At the BEEF-vdW on rev-vdW-DF2 geometries level, an ordered monolayer of the carboxylic acid C11H5F17O2 (R-COOH → RCOO* + ½ H2, R = 1H,1H,2H,2H-perfluorodecyl) on bare WC(0001), ending in W (3.42 molecules per nm², 1 per cell) (remark: this kind of calculation missed its lab check; such changes were mostly too negative; a carboxylate has bent over, and binds through its carbon too) shows a work function shift relative to the uncoated surface of 0.50 eV. According to PW6B95-D3(BJ)//ωB97X-D3(BJ), the gas-phase ligand exchange Ti(C2H5)Cl3 + Zn(C2H5)2 → Ti(C2H5)2Cl2 + Zn(C2H5)Cl (remark: not checked against measurements) has a ΔrH(298 K) of 8.2 kJ/mol. At the r²SCAN level, Ga diffusion along the Σ11 (113)[1-10] symmetric tilt grain boundary in fcc Rh (remark: this method missed its lab check) shows a diffusion barrier of the Ga_RhV_Rh pair along [11̄0] of 0.94 eV, a diffusion barrier of the Ga_RhV_Rh pair along [332̄] of 1.67 eV, an Em^[11̄0] (Ga interstitial/interstitialcy) of 1.85 eV and an Em^[332̄] (Ga interstitial/interstitialcy) of 1.95 eV. At the r²SCAN+rVV10 level, the reaction Ba* + 2 F* + 2 NH3(g) → Ba vacancy + BaF2(NH3)2(g) at a top Ba atom (originally bonded to 7 F) on BaF₂(111) (periodic surface cell, 1.48 nm² in area) (remark: not checked against measurements) shows an overall reaction energy per removed atom of 4.63 eV. At the LAK on r²SCAN geometries level, an O atom (neighbours Ga at 1.89 Å (which has 3 O), In at 2.12 Å (5 O), In at 2.24 Å (6 O), In at 2.61 Å (6 O); 3.39 Å from the defect) at an O vacancy with one H 2.0 Å away (charge 0; as H on metal; the missing O was bonded to 1 In, 1 Ga and 1 Zn; the metals nearest to the vacant site are Ga at 1.7 Å, In at 2.3 Å, Zn at 2.6 Å, Zn at 2.9 Å and Ga at 3.4 Å) in amorphous In-Ga-Zn oxide (In:Ga:Zn = 2:1:1) (remark: not checked against measurements; a learned potential made the glass; this form is never the stable one in HSE06) shows an isotropic ¹⁷O hyperfine constant a_iso of -22.7 MHz, a ¹⁷O hyperfine coupling Axx (smallest-magnitude principal value) of -13.3 MHz, an intermediate-magnitude principal value of the ¹⁷O hyperfine tensor of -13.9 MHz and a largest-magnitude principal value of the ¹⁷O hyperfine tensor of -40.8 MHz. According to r²SCAN, SiGe:V (F-43m, N_V = 3.7×10²⁰ cm⁻³, 1.56% of Ge sites) (ordered alloy, periodic dopants in charge state q = 0, undoped lattice parameters from r2SCAN, w/o SOC) (remark: not checked against measurements) has an average energy of the majority-spin V d states in the valence band relative to the VB edge of -0.34 eV, a bottom of the majority-spin V d level in the valence band (above the valence band edge) of -0.45 eV, an upper edge of the majority-spin V d band in the valence band, relative to the VBM of -0.18 eV, a filling of the majority-spin V d level in the valence band of 99 % and a share on V of the majority-spin V d level in the valence band of 62 %. At the r²SCAN level, cubic BAs (boron arsenide) in F4̄3m, #216 ((111) biaxial tension, equal in-plane strains, zero out-of-plane normal stress) shows an average biaxial true stress at 0.8% equibiaxial strain of 2.91 GPa, an average biaxial true stress at 2% equibiaxial strain of 6.85 GPa, an average biaxial true stress at 4% equibiaxial strain of 12.5 GPa, an average biaxial true stress at 6% equibiaxial strain of 17.0 GPa, an average biaxial true stress at 8% equibiaxial strain of 20.6 GPa and an average biaxial true stress at 10% equibiaxial strain of 23.2 GPa. According to r²SCAN, an O atom (bonded to 3 In and 1 Ga; 2.44 Å from the defect) at an O vacancy holding two H (charge 0; as two H on metals; the missing O was bonded to 1 In and 2 Ga; nearest metals Ga at 2.0 Å, Ga at 2.1 Å, In at 2.4 Å, In at 2.9 Å and Ga at 3.6 Å) in amorphous In-Ga mixed oxide with a molar In-to-Ga ratio of 2:1 (remark: not checked against measurements; a learned potential made the glass; with the core hole its sign may differ) has an initial-state oxygen 1s core-electron binding energy minus its mean value in the film without defects of 0.10 eV and an initial-state chemical shift of the O 1s XPS binding energy from the same atom's defect-free value of 0.16 eV.